| Compound | Space group | Case | Method | Remark | Result |
|---|---|---|---|---|---|
| MoNbW$_2$C$_2$ | Pm | - | DFT (PBEsol) | - | D(E) averaged from about 0.2 eV below to about 0.2 eV above E$_F$ 0.403 states/eV per atom; VRH shear modulus G 166.8 GPa; modulus of elasticity (Hill average) 421.5 GPa; intraband plasma frequency ω$_p$ (isotropic average) 5.667 eV; ρ$_{0λ}$ averaged over transport directions 9.904 10⁻¹⁶ Ω m²; isotropic Poisson ratio (VRH) 0.264 |
| RhCuGa$_2$ | I$\bar{4}$m2 | in the CoCuGa$_2$ lattice | SCAN+rVV10 | - | D(E) averaged from about 0.2 eV below to about 0.2 eV above E$_F$ 0.212 states/eV per atom; average Fermi velocity 8.703 10⁵ m/s |
| CmPd2 | Fd-3m | - | PBEsol+SOC | not the ground state | D(E) averaged from about 0.2 eV below to about 0.2 eV above E$_F$ 0.431 states/eV per atom; largest on-site spin moment 6.437 μB; largest magnitude of the atomic orbital moment μ$_L$ 0.130 μB |
| BaIrGe$_2$ | R$\bar{3}$m | - | WC | - | D(E) averaged from about 0.2 eV below to about 0.2 eV above E$_F$ 0.610 states/eV per atom; average Fermi velocity 4.113 10⁵ m/s |